Calculated properties

In5N2PAs2 [R3m], +2.4% biaxial strain in the (0001) plane by GGA-PBEsol -> volume 23 Å³/atom
Ge2Sn2Si3C [Amm2] by r2SCAN+SOC -> density of states within about 0.4 eV of the Fermi level 0.081 states/eV per atom
Al5In2Sb4As3 [R3m] by GAM -> formation energy 0.2 eV/atom
HfNb3O6 [R-3] by r²SCAN (remark: doubtful) -> mean electron effective mass 2.80 m_e
Zr2TaNbGe2 [P-4m2] by r²SCAN -> density of states within about 0.2 eV of the Fermi level 0.363 states/eV per atom, Drude plasma energy (mean over directions) 3.969 eV, Drude plasma energy (in the basal plane) 4.471 eV, Drude plasma energy (along c) 2.697 eV, resistivity times mean free path, ρλ (mean over directions) 18.67 10⁻¹⁶ Ω m², resistivity times mean free path, ρλ (in the basal plane) 15.61 10⁻¹⁶ Ω m²
AlTi2C [R3m] by WC -> density of states within about 0.2 eV of the Fermi level 0.358 states/eV per atom, mean Fermi velocity 4.005 10⁵ m/s
Mn4TiTa [F-43m] by PET-OMat-S (machine-learned potential) -> longitudinal speed of sound in a polycrystal 5.210 km/s, transverse speed of sound in a polycrystal 2.405 km/s, elastic Debye temperature 344.1 K
ordered SnS1.5Se0.5 [P-1], biaxially strained by +1.6% in the (100) plane, cell otherwise fixed by rVV10 -> lowest optical phonon at the zone centre (negative if imaginary) 60.10 cm⁻¹
Ni3S [Cmcm], in the unit cell of Pd3S by GGA-PBEsol -> density of states within about 0.2 eV of the Fermi level 1.727 states/eV per atom
PdRu [P4/nmm] by LDA -> density of states within about 0.2 eV of the Fermi level 0.990 states/eV per atom, mean Fermi velocity 4.734 10⁵ m/s
TlAlSc2 [Fm-3m] by MS2 -> density of states within about 0.2 eV of the Fermi level 0.616 states/eV per atom, mean Fermi velocity 3.153 10⁵ m/s
SrWO4 (strontium tungsten oxide) [I41/a], in the unit cell of BaWO4 by HSE06 -> computed smallest direct gap 6.099 eV